Q: What does r2SCAN + T-matrix and Boltzmann transport give for Fe_i in alpha-alumina (space group R-3c, No. 167) (neutral defect with 2 unpaired electrons, concentration 1 × 10²⁰ cm⁻³) (remark: this method missed its lab check; leaves out scattering by the defect's spin or reorientation)?
A: The average phonon-defect scattering rate at 2 THz is 5.2 ns⁻¹, the average phonon-defect scattering rate at 3 THz is 200 ns⁻¹, the average phonon-defect scattering rate at 4 THz is 250 ns⁻¹, the average phonon-defect scattering rate at 6 THz is 200 ns⁻¹, the average phonon-defect scattering rate at 8 THz is 170 ns⁻¹ and the average phonon-defect scattering rate at 12 THz is 150 ns⁻¹.